Simulation summary

Crystal, Symmetry, System, observed, Theory, Remark, Result
ordered Sn0.25Si0.75O2, P3, -, -, DFT (PBEsol), -, frequency of the lowest Γ-point optical mode (negative values denote imaginary frequencies) -68.59 cm^-1
delafossite AgAlO2, R-3m, "ε = -3.6% along [0001], all other strain components zero", -, DFT (PBEsol), -, frequency of the lowest Γ-point optical mode (negative values denote imaginary frequencies) 92.14 cm^-1
LuScFe4O8, C2/m, -, -, PET-OMat-S (machine-learned potential), not the ground state, frequency of the lowest Γ-point optical mode (negative values denote imaginary frequencies) 61.56 cm^-1
Cs2AuScCl6, P-3m1, -, -, PET-OMat-S (machine-learned potential), -, frequency of the lowest Γ-point optical mode (negative values denote imaginary frequencies) -60.09 cm^-1
TiMoCoAl, Pmmm, -, -, EAM (force field), doubtful: it relaxed to a cell whose proportions differ from the given one's by over 8%, frequency of the lowest Γ-point optical mode (negative values denote imaginary frequencies) 54.48 cm^-1
CsBe2BO3F2, R32, -, "size of the birefringence 0.0614 (single crystal, at 546 nm)", DFT (PBEsol), -, "frequency of the lowest Γ-point optical mode (negative values denote imaginary frequencies) 68.20 cm^-1; relative permittivity εr (electronic contribution, averaged over directions) 2.341; direction-averaged n(0) 1.530; birefringence (ne − no) -0.067"
HfZrO4, Cmmm, +1% uniaxial strain along [001], -, DFT (PBE), -, "frequency of the lowest Γ-point optical mode (negative values denote imaginary frequencies) 103.6 cm^-1; relative permittivity εr (electronic contribution, averaged over directions) 4.884; direction-averaged n(0) 2.210"
ordered Ga0.5Al0.5As0.25Sb0.75, R3m, -, -, PET-OMat-S (machine-learned potential), -, frequency of the lowest Γ-point optical mode (negative values denote imaginary frequencies) 37.26 cm^-1
GaAl2Cl9, P-3m1, -, -, PET-MAD-S 1.6 (machine-learned potential), -, frequency of the lowest Γ-point optical mode (negative values denote imaginary frequencies) -88.45 cm^-1
Al3Ga3As4Bi2, Cm, -, -, PET-OMAD-S+D3(BJ) (machine-learned potential), -, frequency of the lowest Γ-point optical mode (negative values denote imaginary frequencies) 34.10 cm^-1
Si2GeSn, Pmm2, +1% biaxial strain in the (001) plane, -, DFT (PBE), -, frequency of the lowest Γ-point optical mode (negative values denote imaginary frequencies) 81.48 cm^-1
LiAgGeO3, Pmm2, -, -, MACE-MPA-0 (machine-learned potential), -, frequency of the lowest Γ-point optical mode (negative values denote imaginary frequencies) 34.10 cm^-1
HgZn5Te6, Pm, -, -, Stillinger-Weber (force field), -, frequency of the lowest Γ-point optical mode (negative values denote imaginary frequencies) 40.93 cm^-1
beta-MoGe2, -, -, -, SevenNet-l3i5 (machine-learned potential), -, frequency of the lowest Γ-point optical mode (negative values denote imaginary frequencies) 145.9 cm^-1
VFeSi, F-43m, -, -, PET-OMat-S (machine-learned potential), -, frequency of the lowest Γ-point optical mode (negative values denote imaginary frequencies) 252.6 cm^-1
Hf3S4Se2, P-3m1, -, -, SevenNet-0+D3(BJ) (machine-learned potential), -, frequency of the lowest Γ-point optical mode (negative values denote imaginary frequencies) 22.03 cm^-1